First-principles data

| Formula | Symmetry | System | Theory | Remark | Result |
|---|---|---|---|---|---|
| RhPd8 | I4/mmm, tetragonal | - | vdW-DF2 | - | density of states N(E) averaged over approximately EF ± 0.2 eV 2.159 states/eV per atom |
| 3R-gallium monoselenide | - | Ta_Ga (site 2 of 2), substituted fraction x = 1/14 | HSE06+D3(BJ) | doubtful: it includes the strain energy of another functional's geometry | ΔE_sub 2.88 eV |
| HfZr2N | Cmc2_1, orthorhombic | (100) surface plane, 4.8-Å-thick slab | rev-vdW-DF2 | - | vacuum work function 3.46 eV |
| trirutile Ta2VO6 | - | Si_O (site 1 of 2), substituted fraction x = 1/24 | OFR2 | not the ground state | M_tot per cell 10 Bohr magnetons; highest spin magnetic moment among all atomic sites 2.381 Bohr magnetons |
| Bi2O2BrI | - | neutral Bi_I in a sheet, periodic cell with 24 atoms | DFT (LDA) | doubtful | vacuum work function 5.91 eV |
| Nb6Mo5Rh | Immm, orthorhombic | (001) surface plane, 6.8-Å-thick slab | DFT-PBEsol | - | surface energy γ 3.13 J/m2 |
| CdGaSbSe | R3m, rhombohedral | - | DFT-PBEsol | without LO-TO splitting | highest phonon wavenumber at q = 0 (without LO–TO splitting) 222 1/cm |
| iridium monoboride | P4/nmm, tetragonal | (100) surface plane, 12.8-Å-thick slab | DFT-r2SCAN | - | vacuum work function 5.05 eV |